Simulation summary

Task: estimate the r2SCAN result for LiScSeTe in P3m1.
Answer: lattice parameter along the a axis 4.086 Å, cell parameter along the c axis 7.091 Å, mass density 4.187 g cm⁻³ and mean nearest-neighbour distance 2.617 Å

Task: estimate the PBEsol result for the Mg-Sc-Ag compound Mg2ScAg in F-43m.
Answer: lowest optical-branch frequency at the BZ center (negative for an imaginary mode) 119.4 1/cm, electron-phonon coupling constant λ 0.224 and electron mean free path λ (300 K) 9.226 nm